Computed values

HSE06 + one-dimensional multiphonon theory gives Co on Si's site in 3C-SiC (space group F-43m) (net spin 3 μB at charge 0 and 4 μB at charge -1, in a metastable form at charge 0) (remark: the spin is unsure; other routes probably dominate; such values missed their lab check badly, and real capture can be far faster) an electron capture cross section by direct multiphonon emission at room temperature for the defect in charge state 0 of 3.1e-21 cm², an electron capture cross section by direct multiphonon emission at 150 K for the defect in charge state 0 of 2.2e-21 cm², an electron capture cross section by direct multiphonon emission at 450 K for the defect in charge state 0 of 6.7e-21 cm², an electron capture coefficient C_n at room temperature by direct multiphonon capture, initial charge state 0 of 6.5e-14 cm³/s and an activation energy of the electron capture cross-section near 300 K, charge state 0 of 0.03 eV. rev-vdW-DF2 gives the TS for inward diffusion of N at Cu(110) (between the most favorable on-surface site and the most favorable site in the first 2.15 Å below the surface, 1.8 N atoms/nm²) a largest shift in a host atom's position of 1.18 angstrom and an E_strain(host) of 0.76 eV. PBE0-D3(BJ) on r2SCAN+rVV10 geometries predicts that the reaction Ge-Se + H2O → Ge-OH + H-Se of one molecule with one Ge-Se bond in a-GeSe (one Ge–Se–Ge linkage of 94° picked for low TS energy, reacting bond 2.43 Å, with 2 Se and 2 Ge on the attacked Ge and 2 Ge on the leaving Se) (remark: a learned potential made the glass; the highest of 2 saddles) has a theoretical band gap E_g at Γ for the transition structure of 1.79 eV. LAK on r2SCAN geometries gives a Ga atom (bonded to 4 O; 3.11 Å from the defect) at interstitial H (charge +1; as a hydroxyl; nearest metals Ga at 2.4 Å, In at 2.6 Å, In at 2.7 Å, In at 2.9 Å and Ga at 3.1 Å) in amorphous indium gallium oxide with an atomic In:Ga ratio of 1:2 (remark: such values missed their lab check; a learned potential made the glass) a ⁷¹Ga quadrupolar coupling constant C_Q of -24.2 MHz. hybrid DFT (HSE06) predicts that a Si vacancy with added H near the interface of HfO2/SiO2 on Si(001) (3.0 Å beneath the top (001) surface of Si in contact with SiO2, interface 1) (remark: one site in one model; a nearby site is lower; a lower state of another sort isn't counted; not checked against measurements) has a H binding energy at fixed charge state q = +1 (free-atom reference, positive = bound) of 3.34 eV, a H binding energy at fixed charge state q = 0 (free-atom reference, positive = bound) of 3.27 eV, a H binding energy at fixed charge state q = -1 (free-atom reference, positive = bound) of 3.13 eV, a dissociation energy to release a free H atom with the Fermi level at the VBM of Si (positive if bound) of 3.34 eV and a binding energy E_b with respect to a free H atom (E_F at Si mid-gap, E_b > 0 if bound) of 3.27 eV. hybrid DFT (HSE06) gives H-containing O_C complex near the SiO2/4H-SiC(11-20) interface (depth 2.5 Å in 4H-SiC, interface 1) (remark: one site in one model; not checked against measurements) an energy to release H into an interstitial site 6.8 Å into 4H-SiC, Fermi level at the 4H-SiC valence-band maximum of 1.49 eV, a binding energy of H (positive for bound) referenced to the H interstitial 6.8 Å deep in 4H-SiC, E_F at midgap of 4H-SiC of 2.84 eV and a binding energy (positive if bound) relative to interstitial H 6.8 Å into the 4H-SiC, Fermi level at the CBM of 4H-SiC of 1.05 eV. hybrid DFT (HSE06) predicts that a lead atom occupying a cadmium lattice site (Pb(Cd)) in cubic Cd1 Mg3 Te4 (space group No. 215) (chemically ordered alloy) has a FWHM at room temperature of the luminescence from electron capture by a centre of charge +1 of 0.31 eV. rev-vdW-DF2 predicts that Ni₁ on 3% biaxially strained (tensile) monolayer WS2 (remark: the same calculation in r2SCAN+rVV10 missed its lab check on barriers) has a hopping barrier along the easiest diffusion direction of 0.803 eV.